Task: estimate the LAK with a full core hole on r²SCAN geometries result for an O atom (neighbours Ga at 1.88 Å (which has 5 O), Zn at 2.08 Å (4 O), Zn at 2.10 Å (5 O), In at 2.15 Å (5 O)) in amorphous phase of In-Ga-Zn-O with 2:1:1 cation stoichiometry (defect-free, melt-quenched sample 7, broadened by 1 eV, energy scale aligned to the experimental peak of ZnO) (remark: not checked against measurements; a learned potential made the glass).
Answer: O K-edge absorption intensity at the top of peak 1 of 3 (as a cross section) 0.98 Mb, O K-edge XAS intensity at the top of peak 2 of 3 (as a cross section) 0.79 Mb and σ_abs at the 3rd of 3 O K-edge peaks 0.55 Mb